Computed values

According to DFT (PBEsol), nitrogen-vacancy-assisted migration of nitrogen-site oxygen in rock-salt TiN in Fm-3m, cubic (path: the lowest for long-range travel) (remark: not checked against measurements) has an E_m of 3.25 eV.